ordered Sn0.375Si0.625 (P-43m) by DFT (PBEsol) -> B0 68 GPa